DFT results

* orthorhombic RbBa2TaO5 (Immm), -1.6% biaxial strain in the (010) plane: r²SCAN total energy per atom referenced to zero strain 6.033 meV atom⁻¹, average in-plane stress (tensile positive) -3.464 GPa
* triclinic LiAgCdSiSe3Te (P1): GW (G₀W₀@HSE06) calculated direct band gap 2.361 eV
* trigonal InAl3SbAs3 (P3m1): r²SCAN E_f -0.44 eV per atom
* TaAlRu3 (Cmcm): PBEsol atomic volume 14.3 Å³ per atom
* orthorhombic Mo2PtAg (Pmm2): LDA E_f 0.06 eV per atom
* LuSc3C2Cl4 (Pm): rVV10 (remark: doubtful: it relaxed to a cell whose proportions differ from the given one's by over 8%) bulk modulus B 49 GPa
* orthorhombic ScBiOS2 (Ima2): r²SCAN hole effective mass (harmonic mean over directions) 1.497 m0
* monoclinic AuPO4 (C2/c): r2SCANh calculated direct band gap 3.084 eV
* rhombohedral Ca3GeN3 (R-3): PET-MAD-S 1.6 (machine-learned potential) atomic volume 16.1 Å³ per atom
* BaCdH2O2F2 (Pm): LC-ωPBE calculated band gap 10.48 eV
* tetragonal Na2LiTaS4 (P-42m), -1% uniaxial strain along [100]: PET-OMat-S+D3(BJ) (machine-learned potential) min. optical phonon freq. at Γ (imag. as negative) 19.15 cm-1
* cubic TiPtSi (F-43m): TM atomic volume 16.6 Å³ per atom
* orthorhombic In3AlAs2Sb2 (Pmm2), +3% uniaxial strain along [010]: GW (G₀W₀@r2SCAN) calculated band gap 0.35 eV
* monoclinic H2HgF4 (C2/m): HSE06+D3 (remark: doubtful: two programs disagree under rVV10) calculated band gap 4.50 eV
* monoclinic BiSeBr (P2_1/m): PET-MAD-S 1.6+D3(BJ) (machine-learned potential) min. optical phonon freq. at Γ (imag. as negative) 38.30 cm-1
* chalcopyrite Ga0.5Al0.5As (I-42d): HSE06 calculated direct band gap 2.079 eV
* tetragonal MgZr2Ga (P4/mmm): SG4 E_f -0.28 eV per atom
* kotulskite (PdTe): PBEsol min. optical phonon freq. at Γ (imag. as negative) 76.27 cm-1
* orthorhombic CaO3 (Aea2): HSE06 unit-cell edge length a 5.788 Å, length of lattice vector b 6.052 Å, lattice parameter c 5.614 Å, density 2.975 g/cc, mean nearest-neighbour distance 1.670 Å
* rhombohedral Mg3Au3Ge (R-3m): PET-MAD-S 1.6 (machine-learned potential) E_f -0.33 eV per atom
* SrMg5Pd2 (Immm): optPBE-vdW near-Fermi-level density of states (DOS, window half-width ≈ 0.4 eV) 0.484 states/eV per atom
* zinc-blende BeSe (F-43m): r2SCAN+D3(BJ) unit-cell edge length a 5.138 Å, density 4.309 g/cc, mean nearest-neighbour distance 2.225 Å, min. NN distance for Be 2.225 Å; vs measured: a = 5.14 Å (cF8), density 4.32 g/cm³
* orthorhombic LuAl2GaN4 (Pmm2): PBEsol min. optical phonon freq. at Γ (imag. as negative) 111.9 cm-1, average ε_∞ 5.764, polarization-averaged long-wavelength refractive index 2.401
* trigonal CsIrO2 (P-3m1): r²SCAN min. optical phonon freq. at Γ (imag. as negative) 37.20 cm-1, average ε_∞ 6.348, polarization-averaged long-wavelength refractive index 2.520, Δn (n_e − n_o) -0.283